DFT results

Formula & Symmetry & Theory & Result \\
\hline
Sr5In2As6 & Pbam & r2SCAN+rVV10 & mean net atomic charge of Sr from Bader analysis 1.42 e; mean net atomic charge of In from Bader analysis 0.57 e; mean net atomic charge of As from Bader analysis -1.37 e \\
Sc$_{6}$Mg$_{2}$O & Fm-3m, No. 225 & r²SCAN & mean net atomic charge of Sc from Bader analysis 0.64 e; mean net atomic charge of O from Bader analysis -1.66 e \\